Calculated properties

BaNiPuS4 in P-1 by r2SCAN shifted to the HSE06 gap → refractive index at long wavelengths 3.48, electronic permittivity 12.1, refractive index at 589 nm 2.08, birefringence at long wavelengths 0.985, birefringence at 589 nm 1.162, onset of direct absorption at 1 per μm 0.79 eV
Sc2Ni7 in P6_3/mmc by r2SCAN meta-GGA → elastic constant (C11) 276 GPa, elastic constant (C12) 128 GPa, elastic constant (C13) 103 GPa, elastic constant (C33) 311 GPa, elastic constant (C44) 67.4 GPa
La5Sn2Bi2 in Cmce by r2SCAN+rVV10 → mean Bader basin volume (La) 26.4 Å³, mean Bader basin volume (Sn) 39.6 Å³, mean Bader basin volume (Bi) 46.6 Å³
PbIn6Cl8 in R-3 by r2SCAN+rVV10 → mean Bader basin volume (Pb) 22.8 Å³, mean Bader basin volume (In) 32.2 Å³, mean Bader basin volume (Cl) 31.2 Å³